Computed values

Crystal	Theory	Result
C2221 Y3TaO7(010) on P4/nmm WO3(001)	r2SCAN+rVV10 with HSE06 band edges	valence offset (film less substrate) 0.84 eV; conduction offset (film less substrate) 4.25 eV
SiGe (Ge fraction 0.65625)/SiGe (Ge fraction 0.5) heterojunction grown on Si0.5Ge0.5(110)	HSE06 with spin–orbit coupling	electron barrier from the first layer into the second -0.061 eV; hole barrier from the first layer into the second 0.172 eV; calculated first layer's gap 0.880 eV; calculated second layer's gap 0.991 eV